First-principles data

Calculations on orthorhombic ScGe(111) on a tetragonal Hf2Si(211) substrate, fit 3 with r2SCAN+rVV10 yield a W_sep of 2.79 J m-2, a shortest nearest-neighbor distance across the interface of 2.62 Å and a Φ(ScGe) − Φ(Hf2Si) of -0.0675 eV.
Calculations on P63/mmc La(0001) on P63/mmc LaSeF(0001) with r2SCAN+rVV10 (remark: this method failed a lab check: work of separation) yield a W_sep of 1.47 J m-2.
Calculations on half-Heusler YNiSb(110) on a cubic KBr(110) substrate, fit 3 with r2SCAN+rVV10 yield a W_sep of 0.986 J m-2, a shortest nearest-neighbor distance across the interface of 2.78 Å and an interfacial dipole of 1.80 eV.
Calculations on F-43m ScNiBi(110) on I-42d CuInS2(110) with r2SCAN+rVV10 yield a W_sep of 1.34 J m-2, a shortest nearest-neighbor distance across the interface of 2.26 Å and an interfacial dipole of -0.999 eV.
With r2SCAN+rVV10, we obtain for P42/mnm GeO2(100) on Pnma GdAlO3(100) a W_sep of 2.59 J m-2, a shortest nearest-neighbor distance across the interface of 1.81 Å and an interfacial dipole of 1.35 eV.
Calculations on P-3m1 Pd3P2S8(0001) on R-3m SnSb2Te4(0001) with r2SCAN+rVV10 yield a W_sep of 0.0999 J m-2, a shortest nearest-neighbor distance across the interface of 3.31 Å and an interfacial dipole of 0.0777 eV.
Calculations on full-Heusler Co2FeAl(110) on an orthorhombic ZrGe2(010) substrate with r2SCAN+rVV10 yield a W_sep of 3.42 J m-2, a shortest nearest-neighbor distance across the interface of 2.27 Å and a Φ(Co2FeAl) − Φ(ZrGe2) of 0.569 eV.
With r2SCAN+rVV10, we obtain for two-layer Mn3Te4 (remark: this method failed a lab check: work of separation) a work of separation W_sep of 0.531 J m-2.
With r2SCAN+rVV10, we obtain for cubic NbRuSb(110) on a tetragonal CuInS2(110) substrate a W_sep of 1.91 J m-2, a shortest nearest-neighbor distance across the interface of 2.40 Å and an interfacial dipole of -0.868 eV.
Calculations on tetragonal MoB(001) on a fcc Cu(111) substrate, fit 2 with r2SCAN+rVV10 yield a W_sep of 4.03 J m-2, a shortest nearest-neighbor distance across the interface of 2.10 Å and a Φ(MoB) − Φ(Cu) of -0.254 eV.
With r2SCAN+rVV10, we obtain for orthorhombic Pd2B(110) on a FeB-type ZrGe(001) substrate a W_sep of 2.89 J m-2, a shortest nearest-neighbor distance across the interface of 2.29 Å and a Φ(Pd2B) − Φ(ZrGe) of 0.576 eV.
With r2SCAN+rVV10, we obtain for orthorhombic HfSi2(010) on a D0a Cu3Al(001) substrate a W_sep of 3.12 J m-2, a shortest nearest-neighbor distance across the interface of 2.30 Å and a Φ(HfSi2) − Φ(Cu3Al) of -0.555 eV.
With r2SCAN+rVV10, we obtain for hexagonal Hf(0001) on a tetragonal Si3Ge(112) [diamond structure (110)] substrate (remark: this method failed a lab check: work of separation) a W_sep of 3.63 J m-2.
With r2SCAN+rVV10, we obtain for MAX-phase V2GaC(0001) on a hexagonal Ru(10-11) substrate a W_sep of 6.24 J m-2, a shortest nearest-neighbor distance across the interface of 2.34 Å and a Φ(V2GaC) − Φ(Ru) of -0.218 eV.
Calculations on Cmc21 WP2(010) on Im-3m Nb(110), fit 3 with r2SCAN+rVV10 yield a W_sep of 3.24 J m-2, a shortest nearest-neighbor distance across the interface of 2.37 Å and a Φ(WP2) − Φ(Nb) of 0.399 eV.
Calculations on C2/m CuAl(11-2) on I4/mmm CaO2(001) with r2SCAN+rVV10 (remark: this method failed a lab check: work of separation) yield a W_sep of 6.66 J m-2.
Calculations on C2/c YNbO4(22-1) on P63/mmc GaSe(0001) with r2SCAN+rVV10 yield a W_sep of 0.324 J m-2, a shortest nearest-neighbor distance across the interface of 2.83 Å and an interfacial dipole of 0.138 eV.
With r2SCAN+rVV10, we obtain for hexagonal HfB2(10-11) on a H-phase Ti2AlN(0001) substrate a W_sep of 4.39 J m-2, a shortest nearest-neighbor distance across the interface of 2.16 Å and a Φ(HfB2) − Φ(Ti2AlN) of -0.519 eV.
With r2SCAN+rVV10, we obtain for zircon-type HfSiO4(101) on a cubic Si(110) substrate, fit 2 a W_sep of 0.976 J m-2, a shortest nearest-neighbor distance across the interface of 1.75 Å and an interfacial dipole of -0.898 eV.
Calculations on CdI2-type PdTe2(0001) on a full-Heusler Co2FeAl(111) substrate with r2SCAN+rVV10 yield a W_sep of 3.24 J m-2, a shortest nearest-neighbor distance across the interface of 2.55 Å and a Φ(PdTe2) − Φ(Co2FeAl) of 0.821 eV.
Calculations on cubic PtP2(110) on a β-ZrMo2O8(001) substrate with r2SCAN+rVV10 yield a W_sep of 0.680 J m-2, a shortest nearest-neighbor distance across the interface of 1.60 Å and an interfacial dipole of -0.195 eV.
Calculations on hexagonal YSi2(10-10) on a cubic CoAl2O4(100) substrate with r2SCAN+rVV10 (remark: this method failed a lab check: work of separation) yield a W_sep of 1.80 J m-2.
Calculations on P21/c PrCuS2(001) on P63/mmc GaSe(0001) with r2SCAN+rVV10 yield a W_sep of 0.260 J m-2, a shortest nearest-neighbor distance across the interface of 3.22 Å and an interfacial dipole of 0.129 eV.
With r2SCAN+rVV10, we obtain for hexagonal MoSe2(0001) on a tetragonal InGaAs2(112) [zincblende (110)] substrate a W_sep of 0.265 J m-2, a shortest nearest-neighbor distance across the interface of 3.38 Å and an interfacial dipole of 0.0279 eV.
Calculations on orthorhombic Y4C5(110) on a fcc Cu(100) substrate, fit 2 with r2SCAN+rVV10 yield a W_sep of 2.37 J m-2, a shortest nearest-neighbor distance across the interface of 1.98 Å and a Φ(Y4C5) − Φ(Cu) of -0.946 eV.
Calculations on body-centered cubic Ta(110) on an orthorhombic LaRhO3(100) substrate, fit 2 with r2SCAN+rVV10 (remark: this method failed a lab check: work of separation) yield a W_sep of 5.11 J m-2.
Calculations on fcc Cu(111) on a wurtzite-derived Mg2PN3(100) substrate with r2SCAN+rVV10 (remark: this method failed a lab check: work of separation) yield a W_sep of 1.29 J m-2.
Calculations on rhombohedral Ba3Nb2O8(01-12) on a cubic Si(100) substrate, fit 2 with r2SCAN+rVV10 yield a W_sep of 1.17 J m-2, a shortest nearest-neighbor distance across the interface of 1.69 Å and an interfacial dipole of -1.42 eV.
Calculations on hexagonal Nb2AlC(0001) on a cubic TaN(100) substrate, fit 2 with r2SCAN+rVV10 yield a W_sep of 3.73 J m-2, a shortest nearest-neighbor distance across the interface of 2.11 Å and a Φ(Nb2AlC) − Φ(TaN) of 1.68 eV.
With r2SCAN+rVV10, we obtain for tetragonal NbAs(101) on a monoclinic MnPS3(001) substrate (remark: this method failed a lab check: work of separation) a W_sep of 0.441 J m-2.
With r2SCAN+rVV10, we obtain for orthorhombic Bi2O2S(110) on an orthorhombic ZnSb(001) substrate a W_sep of 0.468 J m-2, a shortest nearest-neighbor distance across the interface of 1.97 Å and an interfacial dipole of -1.37 eV.
Calculations on cubic InP(110) on a cubic BaZrO3(110) substrate with r2SCAN+rVV10 yield a W_sep of 1.24 J m-2, a shortest nearest-neighbor distance across the interface of 2.18 Å and an interfacial dipole of 1.27 eV.